Computed values

We ran r2SCAN+rVV10 on the reaction Ti* + 4 F* + 3 SiCl4(g) → Ti vacancy + TiFCl3(g) + 3 SiFCl3(g) at a top Ti atom (originally bonded to 4 O and 2 F) on fluorinated anatase TiO2(101) (10.3 F nm⁻²) (simulation cell with a 1.16 nm² cross-section parallel to the surface) (remark: this method missed its lab check on which materials etch) and found that its overall reaction energy per atom removed is 2.64 eV.
When an O atom (bonded to 2 In and 2 Zn at 1.96 to 2.16 Å) in a-InGaZnO (In:Ga:Zn = 3:1:2) (quenched structure 4, no defects) is calculated with HSE06 on r2SCAN geometries (remark: such values missed their lab check; a learned potential made the glass), the quadrupole coupling C_Q of ¹⁷O is -1.00 MHz.
When the reaction [C4H12NSi]* + Mo(cht)(CO)3 → [C4H12NSi]Mo(cht)(CO)2* + CO (Mo(cht)(CO)3 = tricarbonyl(cycloheptatriene)molybdenum) at a full inhibitor layer of bis(dimethylamino)dimethylsilane (bound by SiMe2(NMe2)2 + H* → SiC4H12N* + C2H7N; 2.1 per nm²), less one molecule per cell, on amorphous SiO2 with 4.1×10¹⁴ OH/cm² (10 Pa gas pressure, 1.45 nm² cell) is calculated with transition-state theory on rev-vdW-DF2//r2SCAN+rVV10 (remark: not checked against measurements; a lower path may exist; from a constrained structure, not a true saddle; one patch of a glass that a learned potential made; the constraint may raise the top; the reference layer relaxed to a lower form; the slab has a lower form; with estimated vibrations), the log10 of the rate constant of the reaction from the adsorbed state in s⁻¹ (250 °C) is -6.5.
When a freestanding 3.05-nm-thick (110)-oriented thin film of Nb [Im-3m] (13 ML thick) is calculated with RPBE on rescaled r2SCAN geometries (remark: not checked against measurements), the excess energy over the bulk crystal (0 K) is 0.146 eV/atom and the excess energy per nominal surface area (0 K) is 1.92 J/m².
When polar orthorhombic (Pca21) ZrO2 with Mg on 6.25% of the cation sites and compensating vacancies on 3.12% of the O sites (cell relaxed to zero stress, single Zr30Mg2O62 SQS, all units switched together through Pbcm, oxygen penetrating the cation planes) is calculated with DFT (PBEsol) (remark: the same calculation in r2SCAN+rVV10 missed its lab check; real films switch at far lower fields), the intrinsic coercive field from the path's steepest slope (forward) is 21.4 MV/cm and the intrinsic coercive field from the path's steepest slope (backward) is 12.6 MV/cm.
When the reaction MoCl5 → MoCl4* + Cl* at a full inhibitor layer of 1-hexene (bound by BuCHCH2 → C6H11* + ½ H2; 0.7 per nm²) on bare Mo(110) slab (cell footprint 1.54 nm²) is calculated with optB88-vdW//r2SCAN+rVV10 (remark: not checked against measurements; other bonds change too), the reaction energy (from the separated reactants to the adsorbed products) is -9.41 eV.
When a Ga atom (neighbours O at 1.83, 1.86 and 1.92 Å; H at 1.56 Å; nearest metal Zn at 2.85 Å; 1.56 Å from the defect) at interstitial H (charge -1; as H on metal; nearest metals Ga at 1.6 Å, Zn at 2.6 Å, Zn at 2.9 Å, Zn at 3.0 Å and Zn at 3.0 Å) in amorphous In-Ga-Zn oxide (In:Ga:Zn = 1:1:4) is calculated with r2SCAN ΔSCF (remark: not checked against measurements; a learned potential made the glass; usually not the lowest form at this charge; without the cell's charged background, about 0.2 eV higher per unit of positive charge), the core-level Ga 2p binding-energy shift (relative to its element's mean in the defect-free film) is -0.07 eV.
When the gas-phase ion-pair formation e⁻ + SiF2I → SiFI⁺ + F⁻ + e⁻ is calculated with CCSD(T)//ωB97X-D3(BJ) (remark: not checked against measurements), the thermochemical threshold energy at 0 K is 10.75 eV.
When an aluminum vacancy in theta-Al2O3 [C2/m] (charge -2, spin 1/2, on the Al site with 4 O at a mean 1.77 Å, about Cs symmetry, nucleus: Al with 6 O at 1.84 to 1.96 Å, part of the defect, 3.55 Å from the atom with the most spin) is calculated with r2SCAN on HSE06 geometries, the quadrupole coupling eQVzz/h of ²⁷Al is 4.92 MHz and the net spin on the atom (in its Voronoi cell) is 0.000 electrons.
We ran B3LYP-D4/C-PCM with 12 explicit outer waters on the aqueous [Ru(C6H4O2)(H2O)4] complex (octahedral, singlet, ligand bound by 2 phenolic O; ligand, in any protonation state: catecholate) and found that its mean bond length from Ru to the ligand's phenolic O is 2.095 Å, its mean bond length from Ru to water is 2.176 Å, its number of hydrogen bonds donated to the outer waters is 8 and its number of hydrogen bonds accepted from the outer waters is 7.
When Cd-site Fe at the (111) ISF in CdTe [F-43m] (charge state +1) is calculated with DFT (r2SCAN) (remark: not checked against measurements), the segregation energy (on the site nearest the fault plane, negative if bound, from the side of the polar fault on which the guest's energy is lower) is 0.008 eV and the segregation energy (on the lowest site near the fault, negative if bound, from the side of the polar fault on which the guest's energy is lower) is 0.005 eV.
We ran scalar-relativistic ωB97M-V on an isolated pair of neutral Tc and Lu atoms (lowest electronic state found, classical scattering by the repulsive part of the potential, by centre-of-mass energy) (remark: not checked against measurements) and found that its momentum-transfer cross section (at 100 eV) is 4.60 Å², its momentum-transfer cross section (at 300 eV) is 3.12 Å², its momentum-transfer cross section (at 1000 eV) is 1.86 Å² and its momentum-transfer cross section (at 3000 eV) is 1.05 Å².
When polar orthorhombic (Pca21) ZrO2 with Ce on 6.25% of the cation sites ((001) film at -1% biaxial strain, one quasi-random Zr30Ce2O64 cell, uniform polarization reversal with the polar and spacer layers swapping roles) is calculated with DFT (PBEsol) (remark: the same calculation in r2SCAN+rVV10 missed its lab check; real films switch at far lower fields), the intrinsic coercive field from the path's steepest slope (forward) is 8.2 MV/cm and the intrinsic coercive field from the path's steepest slope (backward) is 8.2 MV/cm.
When a Zn atom (bonded to 4 O; 3.19 Å from the defect) at an O vacancy (charge +2; the missing O was bonded to 4 Zn; nearest metals Zn at 2.0 Å, Zn at 2.4 Å, Zn at 2.4 Å, Zn at 2.5 Å and Zn at 3.2 Å) in amorphous In-Zn mixed oxide with a molar In-to-Zn ratio of 1:5 is calculated with LAK on r2SCAN geometries (remark: such values missed their lab check; a learned potential made the glass; includes a lasting rearrangement of the glass), the quadrupole coupling C_Q of ⁶⁷Zn is -15.7 MHz.
We ran DD-r2SCAN on a silicon-on-nitrogen antisite next to a nitrogen vacancy in beta-Si3N4 [P6_3/m] (on N bonded to 3 Si at 1.73 Å on average and N bonded to 3 Si at 1.74 Å on average, magnetization 0 μB per cell at charge +2 and 1 μB per cell at charge +1, not the lowest-energy form at charge +1) (remark: such values missed their lab check) and found that its vertical emission energy if radiative (electron capture at charge +2) is 2.63 eV, its vertical photoionization energy (electron release from charge +1) is 4.59 eV, its vertical emission energy if radiative (hole capture at charge +1) is 2.36 eV and its vertical photoionization energy (hole release from charge +2) is 4.32 eV.
When one Ar atom in amorphous SiOC (9 at.% C, no H, modeled as Si42C10O64) (at one supercell's bottleneck, ringed by 9 Si and 9 O atoms and centred 2.46 Å from the nearest atom of the empty host, with a closest Ar–O contact of 2.61 Å) is calculated with PBE0-D3(BJ) on r2SCAN+rVV10 geometries (remark: not checked against measurements; the glass is a bond-switching model), the barrier to permeation (highest point of the easiest path through the glass, relative to the free gas) is 0.54 eV and the barrier to diffusion (highest point of the easiest path through the glass, relative to the lowest site) is 0.79 eV.
We ran transition-state theory on ωB97M-V//r2SCAN+rVV10 on the reaction O-H* + Hf(MeCp)2Me(OMe) → O-Hf(MeCp)2Me* + MeOH (Hf(MeCp)2Me(OMe) = methoxo(methyl)bis(methylcyclopentadienyl)hafnium) at a full inhibitor layer of butylphosphonic acid (bound by BuPO3H2 + OH* → PC4H10O3* + H2O; 3.3 per nm²), less one molecule per cell, on amorphous HfO2 with 6.7×10¹⁴ OH/cm² (10 Pa gas pressure, 1.19 nm² cell) (remark: not checked against measurements; a product has no bond to the surface, and might desorb; from a constrained structure, not a true saddle; one patch of a glass that a learned potential made; with estimated vibrations) and found that its log10 of the net rate per site in s⁻¹, ignoring competing reactions (150 °C) is -1.4, its log10 of the net rate per site in s⁻¹, ignoring competing reactions (250 °C) is -1.6 and its log10 of the net rate per site in s⁻¹, ignoring competing reactions (350 °C) is -2.0.
When O_i diffusion in Ti2AlC [P6_3/mmc] (highest saddle point for diffusion in the (001) plane, O coordinated by 1 Al and 2 Ti) is calculated with DFT (r2SCAN) (remark: rough, from a coarse k-mesh), the relaxation volume is 2.8 Å³.
We ran LAK on r2SCAN geometries on Sn-doped InGaZnO4 (R3m, 11.1% of In sites substituted, 1.4×10²¹ cm⁻³) (non-SOC calculation, crystal with distinct Ga and Zn layers, ordered array of charge-neutral dopants, undoped lattice constants from r2SCAN) (remark: not checked against measurements) and found that its Fermi level above the conduction band edge (undoped host with as many electrons in rigid bands) is 1.309 eV and its density of states at the Fermi level (undoped host with as many electrons in rigid bands) is 2.1e+21 per eV per cm³.
When SiI4 adsorbed on Si(100)-(2×1), with one H on each dimer atom (coverage 0.85 per nm², intact) is calculated with r2SCAN+rVV10, the deformation energy of the surface is 0.00 eV, the deformation energy of the adsorbate is 0.00 eV, the interaction energy of the deformed adsorbate and surface is -0.45 eV, the nonlocal dispersion term of the adsorption energy is -0.37 eV, the zero-point energy change on adsorption is 0.01 eV and the highest harmonic wavenumber of the adsorbate is 405 cm-1.
When a Si dangling bond (backed by two Si and one Ge, a model of the Pb1 centre) near the interface of SiO2 on Si0.75Ge0.25(001) strained to Si (1.0 Å into the Si0.75Ge0.25 from interface 1, total charge 0, reaction: Si• + HCl → Si-Cl + H) is calculated with HISS (remark: one path at one site in one model; not checked against measurements), the energy of the initial state relative to the neutral dangling bond alone and HCl in the gas is 0.17 eV, the energy of the final state relative to the neutral dangling bond alone and HCl in the gas is 1.41 eV and the reaction energy from separated reactants to separated products is 1.39 eV.
We ran ωB97M-V//ωB97X-D3(BJ) on the gas-phase ion-pair formation e⁻ + AlMe(NiPr2) → Al(NiPr2)⁺ + CH3⁻ + e⁻ (remark: not checked against measurements) and found that its thermochemical threshold energy at 0 K is 8.93 eV.
When one CH4 molecule in borophosphosilicate glass with three B and two P to 14 Si (modelled as Si28B6P4O75) (at one cell's bottleneck, centred 2.88 Å from the nearest atom of the undisturbed glass, closest contact H to O 2.45 Å) is calculated with rev-vdW-DF2 on r2SCAN+rVV10 geometries (remark: not checked against measurements; the glass is a bond-switching model; bonds of the glass change; the gas only turns or shifts at the saddle; counted from a lower form of the glass), the barrier to permeation (highest point of the easiest path through the glass, relative to the free gas) is 0.95 eV and the barrier to diffusion (highest point of the easiest path through the glass, relative to the lowest site) is 1.18 eV.
We ran r2SCAN ΔSCF on r2SCAN+rVV10 geometries on a surface Cu atom (bonded to 9 Cu, and to Hf of the adsorbate; 0.3 Å below the adsorbate-free surface's top heavy atom) beside intact adsorbed HfI4 on Cu(111) (clean surface) (coverage 1.14 × 10¹⁴ cm⁻²) (remark: its lab check passed, but had no case like this) and found that its core-level Cu 2p3/2 binding energy (from the Fermi level, calibrated to one measured line) is 933.38 eV, its core-level Cu 2p3/2 binding-energy shift (relative to the substrate's own line) is 0.58 eV, its initial-state part of the Cu 2p3/2 shift (relative to the substrate's own line) is 0.96 eV and its final-state (screening) part of the Cu 2p3/2 shift (relative to the substrate's own line) is -0.38 eV.
When a C atom (in C6H18N3Sn; bonded to 3 H and N; C-N 1.47 Å; one of 5 alike) of reacted Sn(NMe2)4 (split into C6H18N3Sn (on Ru) and C2H6N (on Ru)) on Ru(0001), with a quarter layer of O in hcp hollows (2×2) (coverage 0.99 per nm²) is calculated with r2SCAN ΔSCF on r2SCAN+rVV10 geometries (remark: not checked against measurements; other products may be lower), the core-level C 1s binding-energy shift (relative to C bonded to 3 H and N in gaseous Sn(NMe2)4, after adding the adsorbate-free surface's work function) is -0.86 eV, the initial-state part of the C 1s shift (relative to C bonded to 3 H and N in gaseous Sn(NMe2)4, after adding the adsorbate-free surface's work function) is 1.23 eV and the final-state (screening) part of the C 1s shift (relative to C bonded to 3 H and N in gaseous Sn(NMe2)4, after adding the adsorbate-free surface's work function) is -2.09 eV.
We ran DFT (r2SCAN) on interstitial C near the interface of SiO2 on 4H-SiC(1-100) (0.9 Å into the 4H-SiC from interface 1, bonded to 3 C at charge +2, bonded to 3 C + 1 Si at charge -4, Fermi level at the VBM of 4H-SiC, against graphite) (remark: one site in one model; includes a wider rearrangement of the stack; not checked against measurements) and found that its formation energy (charge +2) is 1.93 eV.
When a Zn atom (neighbours O at 1.90, 1.90 and 2.11 Å; nearest metal Ga at 2.89 Å; 2.04 Å from the defect) at an O vacancy (charge +1; the missing O was bonded to 2 Ga and 1 Zn; nearest metals Ga at 1.8 Å, Zn at 2.0 Å, Ga at 2.7 Å, Ga at 3.2 Å and Ga at 3.7 Å) in amorphous Ga-Zn mixed oxide with a molar Ga-to-Zn ratio of 5:1 is calculated with DFT (r2SCAN) (remark: a learned potential made the glass; this form is never the stable one in HSE06), the net s spin on the atom (in its PAW sphere) is 0.023 electrons, the net p spin on the atom (in its PAW sphere) is 0.028 electrons and the net d spin on the atom (in its PAW sphere) is 0.007 electrons.
When the reaction Al* + 3 F* + SiCl4(g) → AlF2Cl(g) + SiFCl3(g) at the added Al atom (originally bonded to 5 F) on α-AlF3(01-12) with one added AlF3 unit (1.92 nm² cell) is calculated with r2SCAN+rVV10 (remark: this method missed its lab check on which materials etch), the overall reaction energy per atom removed is 3.18 eV.
When gaseous Ir(hfac)(C2H4)⁺ (cation of: (ethylene)(hexafluoroacetylacetonato)iridium) is calculated with ωB97M-V//ωB97X-D3(BJ), the ground-state spin multiplicity is 2.
We ran r2SCAN-D4//PBE0-D3(BJ) on the gas-phase reaction GeMe3(NEt2) → GeMe3(NHEt) + C2H4 (remark: not checked against measurements) and found that its reaction enthalpy at 298 K is 75.7 kJ/mol.
We ran harmonic transition-state theory on optB88-vdW//rev-vdW-DF2 on the elementary step Si2H6* → SiH3SiH2* + H* on Si-covered Ir(111) with 7.8 preadsorbed Si atoms per nm² (1.03 nm² of surface per periodic cell) (remark: the same calculation in rev-vdW-DF2 missed its lab check on clean surfaces' barriers) and found that its log10 of the forward rate constant in s⁻¹ (200 °C) is 8.3, its log10 of the forward rate constant in s⁻¹ (300 °C) is 8.8, its log10 of the forward rate constant in s⁻¹ (400 °C) is 9.2, its log10 of the backward rate constant in s⁻¹ (300 °C, per site at unit coverages) is 1.0 and its log10 of the reaction probability per collision from the gas (300 °C) is -2.5.
We ran HSE06 on r2SCAN geometries on an O atom (bonded to 4 Zn at 1.93 to 2.04 Å) in amorphous In-Zn mixed oxide with a molar In-to-Zn ratio of 1:1 (quenched structure 3, no defects) (remark: such values missed their lab check; a learned potential made the glass) and found that its quadrupole coupling C_Q of ¹⁷O is 2.47 MHz.